Relaxed structures from a DFT study of Ga on As's site at the Ga core of the perfect 60° dislocation in GaAs (F-43m)

They can include metastable forms and reference structures, such as a clean host or a free molecule. Learned potentials proposed many of the starting structures, and made any amorphous part.

The defect in the dipole's cell (As287Ga289, charge -2), relaxed in r2SCAN:
576
Lattice="18.9511 -19.7375 -0.8986 22.6495 19.7375 0.508 0 0 16.0337" pbc="T T T"
As 24.831 -0.436 -0.23
As 23.004 -3.711 0.009
Ga 18.333 -2.879 -0.002
Ga 25.312 -2.879 0.007
Ga 23.176 -6.174 0.139
As 16.097 -3.752 0.087
As 20.644 -16.864 0.216
Ga 23.019 -16.03 0.211
As 23.186 -13.562 0.239
As 25.6 -10.28 0.23
Ga 20.924 -9.453 0.224
As 20.869 -6.993 0.163
As 27.95 -6.927 0.2
Ga 16.265 -6.192 0.225
Ga 30.295 -5.977 0.241
As 30.307 -3.435 0.183
Ga 16.124 -16.033 0.276
As 16.276 -13.577 0.334
Ga 25.549 -12.769 0.252
Ga 18.578 -12.741 0.271
As 18.621 -10.284 0.27
Ga 27.947 -9.44 0.265
Ga 14.066 -9.478 0.391
As 14.009 -7.056 0.393
Ga 11.642 -3.015 0.418
Ga 32.963 -2.745 0.435
As 11.137 -0.641 0.386
As 11.783 -10.286 0.517
Ga 9.471 -6.367 0.625
As 7.159 -7.047 0.729
As 9.469 -3.985 0.748
As 40.43 -0.438 0.668
Ga 35.921 0.451 0.691
As 33.527 -0.294 0.782
As 36.468 2.878 0.85
Ga 5.165 -2.856 0.879
Ga 32.141 3.969 1.012
Ga 34.443 7.045 0.968
As 5.707 -0.439 1.077
Ga 8.13 0.332 1.07
Ga 1.189 0.435 1.055
As 8.82 2.743 1.139
As 32.129 6.361 1.067
As 29.909 3.097 1.151
As 11.315 6.003 1.249
Ga 27.565 7.071 1.243
Ga 29.811 10.283 1.169
Ga 11.357 3.457 1.265
Ga 13.653 6.937 1.326
As 13.66 9.449 1.268
As 27.522 9.493 1.261
As 16.062 12.735 1.344
Ga 25.325 13.589 1.344
Ga 25.454 3.737 1.415
As 18.408 6.15 1.409
As 25.316 6.184 1.356
Ga 20.712 6.986 1.406
As 20.667 9.446 1.378
Ga 16.014 10.275 1.367
Ga 22.97 10.284 1.355
As 23.024 12.74 1.383
Ga 18.406 13.578 1.401
As 18.63 16.043 1.437
As 25.502 16.041 1.423
As 14.445 -0.541 1.546
As 16.255 2.837 1.462
As 23.216 2.857 1.506
Ga 18.56 3.688 1.492
Ga 20.984 16.854 1.478
As 21.367 -0.442 1.749
Ga 16.675 0.389 1.667
Ga 23.627 0.416 1.73
As 28.281 -0.368 1.772
As 19.514 -3.716 2.024
Ga 21.79 -2.884 1.984
As 26.57 -3.663 2.066
Ga 14.93 -2.926 2.072
Ga 28.92 -2.806 2.092
Ga 30.289 0.884 2.081
Ga 19.533 -16.027 2.228
Ga 22.035 -12.737 2.244
As 22.088 -10.271 2.231
Ga 24.418 -9.456 2.224
As 17.417 -7.012 2.23
As 24.381 -6.982 2.16
Ga 19.695 -6.171 2.16
Ga 26.711 -6.142 2.177
As 17.201 -16.886 2.266
As 19.707 -13.567 2.267
As 29.121 -10.313 2.289
Ga 17.481 -9.458 2.28
As 31.483 -6.873 2.288
Ga 15.18 -12.726 2.352
As 15.197 -10.291 2.38
Ga 12.867 -6.262 2.415
Ga 33.875 -6.101 2.434
As 12.748 -3.849 2.401
Ga 10.636 -9.519 2.544
As 34.025 -3.616 2.521
As 10.611 -7.12 2.601
Ga 36.462 -2.878 2.562
As 36.978 -0.433 2.69
Ga 39.349 0.412 2.681
Ga 6.07 -6.204 2.757
Ga 8.459 -3.092 2.794
Ga 32.6 0.76 2.797
As 6.158 -3.773 2.858
Ga 35.466 3.795 2.871
As 33.17 3.116 3.001
As 35.539 6.219 2.953
As 9.047 -0.725 3.097
As 2.273 -0.415 3.052
Ga 4.646 0.436 3.081
As 5.204 2.864 3.111
Ga 7.652 3.622 3.139
Ga 30.995 7.117 3.094
Ga 28.77 3.896 3.169
As 7.76 6.113 3.162
As 28.719 6.307 3.231
Ga 10.141 6.899 3.231
As 30.962 9.52 3.15
Ga 12.494 10.339 3.248
As 12.67 2.708 3.308
Ga 26.393 10.305 3.282
As 26.424 12.741 3.331
Ga 13.146 0.239 3.428
As 26.603 2.908 3.426
Ga 14.991 3.642 3.423
As 14.882 6.124 3.354
As 21.885 6.158 3.414
Ga 17.215 6.96 3.407
Ga 24.164 7.005 3.364
As 17.188 9.426 3.373
As 24.113 9.455 3.35
Ga 19.509 10.27 3.385
As 19.57 12.734 3.396
Ga 21.897 13.566 3.4
Ga 24.435 16.887 3.447
As 19.77 2.855 3.521
Ga 22.045 3.702 3.494
As 22.108 16.024 3.467
As 17.9 -0.444 3.719
Ga 20.162 0.41 3.712
Ga 27.055 0.488 3.722
As 24.827 -0.435 3.78
As 23.001 -3.711 4.022
Ga 18.331 -2.879 4.006
Ga 25.307 -2.877 4.025
Ga 23.177 -6.174 4.148
As 16.096 -3.752 4.095
As 20.645 -16.862 4.224
Ga 23.022 -16.027 4.219
As 23.189 -13.559 4.247
As 25.607 -10.274 4.238
Ga 20.924 -9.454 4.233
As 20.869 -6.993 4.172
As 27.96 -6.918 4.207
Ga 16.264 -6.192 4.234
As 30.336 -3.435 4.179
Ga 16.121 -16.04 4.283
As 16.274 -13.582 4.342
Ga 25.553 -12.764 4.26
Ga 18.576 -12.743 4.279
As 18.62 -10.286 4.279
Ga 27.956 -9.434 4.273
Ga 30.312 -5.985 4.265
Ga 14.066 -9.477 4.4
As 14.008 -7.055 4.402
Ga 11.644 -3.016 4.426
As 11.139 -0.641 4.394
As 11.782 -10.283 4.526
Ga 32.903 -2.748 4.506
Ga 9.471 -6.367 4.633
As 7.159 -7.046 4.737
As 40.429 -0.437 4.68
Ga 35.92 0.437 4.705
As 9.471 -3.984 4.755
As 33.509 -0.313 4.757
Ga 5.171 -2.856 4.89
As 36.461 2.868 4.855
Ga 32.136 3.985 5.033
Ga 34.443 7.047 4.978
As 5.71 -0.439 5.087
Ga 8.132 0.333 5.079
Ga 1.194 0.437 5.063
As 8.823 2.745 5.148
As 32.126 6.373 5.081
As 29.904 3.113 5.163
Ga 29.811 10.284 5.176
Ga 11.359 3.458 5.273
As 11.318 6.007 5.257
Ga 13.656 6.934 5.333
Ga 27.564 7.071 5.253
As 13.66 9.452 5.278
As 27.522 9.493 5.269
Ga 25.453 3.737 5.425
As 18.413 6.142 5.422
As 25.316 6.184 5.364
Ga 20.716 6.982 5.415
As 20.672 9.442 5.388
Ga 16.01 10.278 5.357
Ga 22.975 10.28 5.364
As 23.029 12.736 5.393
As 16.065 12.763 5.358
Ga 18.426 13.559 5.407
Ga 25.331 13.587 5.354
As 25.509 16.039 5.434
As 16.256 2.835 5.471
As 23.215 2.857 5.514
Ga 18.562 3.681 5.504
As 18.632 16.024 5.471
Ga 21 16.858 5.48
As 14.446 -0.541 5.554
Ga 16.676 0.388 5.676
Ga 23.626 0.417 5.741
As 21.366 -0.442 5.757
As 28.281 -0.364 5.781
As 19.509 -3.717 6.032
Ga 21.783 -2.885 5.992
As 26.601 -3.656 6.065
Ga 14.93 -2.926 6.082
Ga 28.962 -2.786 6.123
Ga 30.281 0.898 6.074
Ga 19.533 -16.027 6.237
As 22.091 -10.269 6.238
Ga 24.423 -9.453 6.232
As 17.416 -7.014 6.238
As 24.387 -6.978 6.167
Ga 19.693 -6.172 6.167
Ga 26.719 -6.137 6.189
As 17.199 -16.885 6.275
As 19.708 -13.566 6.276
Ga 22.037 -12.736 6.252
As 29.121 -10.314 6.299
Ga 17.479 -9.46 6.288
As 31.479 -6.882 6.311
Ga 15.179 -12.73 6.36
As 15.196 -10.294 6.388
Ga 12.867 -6.261 6.424
As 12.748 -3.849 6.41
Ga 33.865 -6.12 6.463
As 34.021 -3.635 6.519
Ga 10.636 -9.516 6.553
As 10.611 -7.118 6.61
Ga 36.459 -2.869 6.584
As 36.969 -0.431 6.707
Ga 39.349 0.414 6.695
Ga 6.073 -6.206 6.767
Ga 8.463 -3.092 6.802
Ga 32.583 0.73 6.804
As 6.163 -3.775 6.866
Ga 35.464 3.787 6.88
As 33.171 3.092 6.998
As 35.537 6.213 6.959
As 9.05 -0.725 7.105
As 2.272 -0.416 7.061
Ga 4.646 0.436 7.089
As 5.205 2.864 7.119
Ga 7.652 3.622 7.147
Ga 30.99 7.128 7.105
Ga 28.767 3.9 7.187
As 7.761 6.114 7.17
As 28.717 6.31 7.242
Ga 10.141 6.897 7.241
As 30.96 9.528 7.16
As 12.67 2.709 7.316
Ga 12.494 10.329 7.264
Ga 26.395 10.303 7.291
As 26.427 12.739 7.34
Ga 13.146 0.239 7.436
As 26.602 2.908 7.436
Ga 14.992 3.641 7.431
As 14.881 6.125 7.362
As 21.888 6.156 7.424
Ga 17.212 6.967 7.408
Ga 24.166 7.003 7.374
As 17.183 9.442 7.371
As 24.116 9.452 7.36
Ga 19.511 10.265 7.392
As 19.573 12.729 7.411
Ga 21.901 13.563 7.407
As 19.773 2.85 7.531
Ga 22.047 3.7 7.505
As 22.103 16.022 7.475
Ga 24.433 16.886 7.453
As 17.9 -0.445 7.728
Ga 20.163 0.406 7.722
Ga 27.058 0.489 7.74
As 24.829 -0.435 7.786
As 23.003 -3.711 8.021
Ga 18.331 -2.879 8.015
Ga 25.31 -2.877 8.021
As 16.095 -3.753 8.104
As 20.644 -16.862 8.232
Ga 23.021 -16.028 8.227
As 25.606 -10.275 8.246
Ga 20.923 -9.454 8.24
As 20.868 -6.993 8.179
As 27.958 -6.92 8.219
Ga 16.264 -6.193 8.242
Ga 23.176 -6.174 8.154
As 30.331 -3.435 8.206
Ga 16.12 -16.041 8.295
As 16.273 -13.582 8.35
As 23.188 -13.56 8.255
Ga 25.553 -12.765 8.269
Ga 18.576 -12.744 8.287
As 18.62 -10.286 8.286
Ga 27.955 -9.436 8.286
Ga 30.309 -5.988 8.291
Ga 14.066 -9.478 8.407
As 14.008 -7.056 8.41
Ga 11.644 -3.015 8.436
As 11.14 -0.64 8.404
As 11.782 -10.285 8.533
Ga 32.899 -2.75 8.518
Ga 9.472 -6.366 8.643
As 7.16 -7.045 8.748
As 40.426 -0.438 8.691
Ga 35.911 0.436 8.731
As 9.471 -3.984 8.765
As 33.497 -0.313 8.773
Ga 5.173 -2.856 8.895
As 36.46 2.867 8.865
Ga 32.135 3.978 9.029
Ga 34.441 7.045 8.984
As 5.71 -0.439 9.094
Ga 8.133 0.332 9.086
Ga 1.192 0.437 9.071
As 32.126 6.368 9.082
As 8.823 2.744 9.157
As 29.907 3.097 9.169
Ga 29.811 10.285 9.189
Ga 11.359 3.457 9.282
As 11.317 6.006 9.267
Ga 13.655 6.931 9.343
Ga 27.564 7.072 9.266
As 13.659 9.449 9.292
As 27.522 9.493 9.281
Ga 25.454 3.736 9.437
As 18.412 6.143 9.423
As 25.317 6.183 9.375
Ga 20.715 6.982 9.423
As 20.672 9.442 9.396
Ga 16.009 10.275 9.367
Ga 22.975 10.279 9.371
As 23.029 12.735 9.401
As 16.064 12.759 9.376
Ga 18.425 13.559 9.42
Ga 25.331 13.587 9.361
As 25.512 16.039 9.438
As 16.256 2.835 9.479
As 23.216 2.856 9.525
Ga 18.562 3.682 9.508
As 18.622 16.024 9.488
Ga 20.994 16.857 9.49
As 14.446 -0.542 9.563
Ga 16.676 0.388 9.684
As 21.368 -0.443 9.767
As 28.283 -0.367 9.79
Ga 23.628 0.416 9.751
As 19.514 -3.716 10.04
Ga 21.791 -2.885 9.999
As 26.574 -3.663 10.062
Ga 14.93 -2.927 10.091
Ga 28.922 -2.799 10.144
Ga 30.29 0.886 10.105
Ga 19.53 -16.028 10.245
As 22.087 -10.272 10.246
Ga 24.418 -9.457 10.24
As 17.417 -7.012 10.246
As 24.38 -6.982 10.174
Ga 19.695 -6.171 10.175
Ga 26.709 -6.142 10.198
As 17.198 -16.887 10.285
As 19.706 -13.567 10.284
Ga 22.035 -12.737 10.26
As 29.119 -10.316 10.31
Ga 17.481 -9.459 10.296
As 31.481 -6.882 10.327
Ga 15.18 -12.727 10.368
As 15.197 -10.291 10.396
Ga 12.868 -6.262 10.432
As 12.748 -3.85 10.419
Ga 33.87 -6.107 10.486
As 34.001 -3.625 10.522
Ga 10.636 -9.519 10.561
As 10.611 -7.12 10.619
Ga 36.445 -2.879 10.613
As 36.967 -0.434 10.724
Ga 39.341 0.411 10.707
Ga 6.07 -6.205 10.776
Ga 8.459 -3.092 10.812
Ga 32.595 0.744 10.842
As 6.158 -3.774 10.876
Ga 35.467 3.793 10.891
As 33.172 3.109 10.998
As 35.539 6.218 10.966
As 9.048 -0.726 11.114
As 2.272 -0.416 11.068
Ga 4.645 0.435 11.096
As 5.203 2.863 11.127
Ga 30.995 7.117 11.113
Ga 7.651 3.621 11.156
Ga 28.774 3.892 11.195
As 7.759 6.112 11.179
As 30.962 9.52 11.169
As 12.669 2.707 11.325
As 28.72 6.304 11.251
Ga 10.14 6.896 11.25
Ga 12.492 10.331 11.278
Ga 26.392 10.305 11.301
Ga 13.145 0.238 11.444
As 26.606 2.905 11.445
Ga 14.99 3.64 11.439
As 14.881 6.122 11.371
As 21.885 6.158 11.433
Ga 17.213 6.961 11.41
Ga 24.164 7.005 11.383
As 17.186 9.428 11.373
As 24.113 9.454 11.37
Ga 19.508 10.268 11.399
As 19.568 12.732 11.424
As 26.424 12.741 11.35
Ga 21.896 13.564 11.413
As 19.77 2.855 11.539
Ga 22.046 3.701 11.513
As 22.111 16.022 11.476
Ga 24.437 16.886 11.456
As 17.9 -0.445 11.736
Ga 20.163 0.409 11.73
As 24.831 -0.436 11.796
Ga 27.062 0.485 11.751
As 23.004 -3.711 12.032
Ga 18.333 -2.879 12.023
Ga 25.312 -2.88 12.034
As 16.097 -3.752 12.112
As 20.643 -16.864 12.24
Ga 23.018 -16.03 12.235
Ga 20.924 -9.454 12.249
As 20.868 -6.993 12.187
As 27.947 -6.929 12.225
Ga 23.176 -6.175 12.163
As 30.294 -3.442 12.179
Ga 16.123 -16.034 12.304
As 23.185 -13.563 12.263
Ga 25.548 -12.769 12.277
Ga 18.578 -12.741 12.296
As 18.62 -10.285 12.295
As 25.6 -10.281 12.254
Ga 27.946 -9.442 12.295
Ga 16.265 -6.193 12.25
Ga 30.292 -5.992 12.303
As 16.276 -13.577 12.358
Ga 14.066 -9.479 12.416
As 14.009 -7.056 12.419
Ga 11.643 -3.016 12.444
As 11.138 -0.642 12.412
As 11.783 -10.286 12.542
Ga 32.859 -2.831 12.594
Ga 9.471 -6.367 12.651
As 40.426 -0.44 12.7
As 7.159 -7.047 12.755
As 9.47 -3.985 12.774
As 33.531 -0.336 12.768
Ga 35.911 0.447 12.751
Ga 5.166 -2.856 12.906
As 36.468 2.876 12.872
Ga 32.141 3.97 13.042
Ga 34.443 7.044 12.993
As 5.707 -0.44 13.103
Ga 8.13 0.331 13.095
Ga 1.186 0.434 13.077
As 32.129 6.361 13.094
As 8.82 2.743 13.165
As 29.913 3.089 13.179
Ga 29.811 10.283 13.195
Ga 11.357 3.456 13.29
As 11.314 6.002 13.275
Ga 27.565 7.071 13.271
As 13.658 9.446 13.302
As 27.522 9.492 13.288
Ga 25.454 3.737 13.442
As 18.408 6.15 13.434
As 25.316 6.184 13.383
Ga 13.652 6.934 13.35
Ga 20.712 6.986 13.431
As 20.667 9.445 13.406
Ga 16.011 10.276 13.361
Ga 22.97 10.283 13.38
As 16.055 12.737 13.392
As 23.024 12.739 13.411
Ga 18.403 13.575 13.425
Ga 25.325 13.589 13.37
As 25.503 16.041 13.45
As 16.255 2.836 13.488
As 23.216 2.857 13.532
Ga 18.56 3.687 13.518
As 18.633 16.037 13.512
Ga 20.985 16.852 13.484
As 14.445 -0.541 13.571
Ga 16.675 0.389 13.692
As 21.367 -0.442 13.775
As 28.29 -0.373 13.799
Ga 23.628 0.416 13.757
As 19.514 -3.716 14.049
Ga 21.79 -2.884 14.008
As 26.583 -3.662 14.078
Ga 14.931 -2.926 14.098
Ga 28.942 -2.811 14.147
Ga 30.305 0.874 14.11
Ga 24.418 -9.456 14.249
As 24.38 -6.982 14.183
Ga 19.695 -6.171 14.184
Ga 26.709 -6.142 14.206
As 17.209 -16.875 14.293
Ga 19.536 -16.022 14.254
As 19.71 -13.563 14.292
Ga 22.037 -12.736 14.269
As 22.088 -10.271 14.255
As 29.106 -10.334 14.316
Ga 17.481 -9.459 14.305
As 17.417 -7.012 14.255
As 31.474 -6.912 14.322
Ga 15.18 -12.728 14.377
As 15.197 -10.292 14.405
Ga 12.868 -6.262 14.441
As 12.749 -3.849 14.427
Ga 33.848 -6.051 14.481
Ga 34.007 -3.654 14.532
Ga 10.637 -9.519 14.569
As 10.611 -7.12 14.627
Ga 36.336 -2.849 14.596
As 37.006 -0.431 14.726
Ga 39.343 0.431 14.712
Ga 6.069 -6.206 14.784
Ga 8.458 -3.092 14.82
Ga 32.623 0.715 14.817
As 6.158 -3.774 14.884
Ga 35.466 3.791 14.897
As 33.176 3.089 15.013
As 35.54 6.216 14.976
As 9.047 -0.725 15.122
As 2.267 -0.417 15.076
Ga 4.64 0.433 15.105
As 5.199 2.86 15.135
Ga 30.995 7.118 15.12
Ga 7.645 3.616 15.164
Ga 28.773 3.892 15.196
As 7.752 6.104 15.187
As 30.962 9.52 15.177
As 12.669 2.709 15.333
As 28.72 6.303 15.257
Ga 10.13 6.887 15.258
Ga 12.469 10.328 15.279
Ga 26.392 10.305 15.308
Ga 14.99 3.644 15.448
As 14.88 6.126 15.38
As 21.884 6.159 15.44
Ga 17.21 6.975 15.424
Ga 24.163 7.006 15.39
As 17.176 9.444 15.389
As 24.111 9.455 15.377
Ga 19.501 10.275 15.409
As 19.561 12.737 15.427
As 26.423 12.741 15.357
Ga 21.887 13.569 15.423
Ga 13.144 0.24 15.452
As 19.77 2.856 15.547
As 26.605 2.907 15.451
Ga 22.045 3.703 15.52
As 22.093 16.027 15.488
Ga 24.422 16.885 15.469
As 17.9 -0.444 15.745
Ga 20.162 0.41 15.737
Ga 27.062 0.486 15.748
